First-principles data

compound; space group; method; result
orthorhombic TiLa2BaN4; #63; HSE06; calculated E_g 2.02 eV
tetragonal Al2Cu2PtNiHf2; #115; r2SCAN; "Drude plasma energy ħΩ_p 3.49 eV; √⟨v_F²⟩ 4.41 ×10⁵ m/s; ρ_0 × λ 18.7 ×10⁻¹⁶ Ω m²"